Computed values

At the PET-MAD-S 1.6 (machine-learned potential) level, a neutral Ir-on-Ti antisite in Ti2Ir (space group I4/mmm) (27-atom cell, Ir-rich) shows a formation energy E<sub>f</sub> of -1.07 eV.

At the vdW-DF3-opt2 level, a neutral Sc-on-Ir antisite defect (ScIr) in Sc<sub>2</sub>IrCu (space group No. 225) (32-atom cell, from the pure elements) (remark: doubtful: it includes the strain energy of another functional's geometry) shows a formation energy E<sub>f</sub> of 3.08 eV.

At the HSE06 level, a neutral Si vacancy (VSi) (site 2 of 3) in NbTi<sub>2</sub>Si<sub>3</sub>C<sub>6</sub> (space group No. 156) (48-atom cell, from the pure elements) (remark: doubtful: it includes the strain energy of another functional's geometry) shows a formation energy E<sub>f</sub> of 4.55 eV.

At the PET-OMat-S (machine-learned potential) level, neutral H in an interstitial position (H<sub>i</sub>) in TiNb<sub>2</sub>Cu (space group No. 99) (32-atom cell, from the pure elements) shows a formation energy E<sub>f</sub> of -0.46 eV.

At the LAK level, a neutral La vacancy (VLa) in hexagonal LaH<sub>3</sub>O<sub>3</sub> (28-atom cell, from the pure elements) (remark: doubtful: it includes the strain energy of another functional's geometry) shows a formation energy E<sub>f</sub> of 15.27 eV.

According to PBEsol, a neutral Sb-on-Ni antisite in Sr3Ni4Sb4 (space group I-42m) (33-atom cell, from the pure elements) has a formation energy E<sub>f</sub> of 1.23 eV.

According to MACE-MPA-0 (machine-learned potential), a neutral In vacancy (VIn) (site 2 of 5) in In<sub>5</sub>Ga<sub>2</sub>P<sub>6</sub>As (space group No. 1) (28-atom cell, from the pure elements) has a formation energy E<sub>f</sub> of 2.76 eV.

According to HSE06, a neutral Sc vacancy (VSc) (site 2 of 3) in Sc<sub>5</sub>BiSe<sub>4</sub> (space group No. 71) (30-atom cell, from the pure elements) (remark: doubtful: it includes the strain energy of another functional's geometry) has a formation energy E<sub>f</sub> of 0.43 eV.